Calculated properties

Task: estimate the r²SCAN result for monoclinic NbRh2Pt6 (C2/m).
Answer: unsigned on-site spin magnetic moment (Rh, w/ SOC) 0.00 μB and spin contribution to the total magnetic moment with SOC 0.00 μB per formula unit

Q: What does r2SCAN+U give for monoclinic Ca2MnHfO6 (P21/c)?
A: The rigidity modulus is 106 GPa, the Young's modulus is 267 GPa, the transverse contraction ratio is 0.26, the density is 5.92 g/cm^3, the bulk modulus B is 184 GPa and the universal anisotropic index is 0.13.